Within HSE06 hybrid DFT, V_O + 2 H near the a-Al₂O₃/a-SiO₂ interface (at a depth of 0.5 Å in amorphous SiO₂ from interface 1) (remark: one site in one model; a metastable level; the passivant doesn't stay bonded at the defect; a nearby site is lower; a lower state of another sort isn't counted; includes a wider rearrangement of the stack; this method missed its lab check) is found to have a (+2/+1) charge transition level above the a-Al₂O₃ VBM of 4.67 eV.
Within HSE06 hybrid DFT, the arsenic vacancy near the interface between Al₂O₃ and In-terminated InAs(001) (distance into InAs from interface 1 of 5.1 Å, interface 1 being the upper (001) face of InAs with cation termination, against Al₂O₃, neighbours 4 In) (remark: one site in one model; one charge is only metastable; this method missed its lab check) is found to have a (+1/-1) charge transition level above the a-Al₂O₃ VBM of 3.01 eV, a (+1/-1) charge transition level below the CBM of amorphous Al₂O₃ of 2.43 eV, a Fermi level position above the InAs VBM where the stable charge state changes between 0 and -1 of 0.55 eV, an E_CBM(InAs) − ε(0/-1) of -0.31 eV, a (0/-1) charge transition level above the a-Al₂O₃ VBM of 2.91 eV and a (0/-1) charge transition level below the CBM of amorphous Al₂O₃ of 2.53 eV.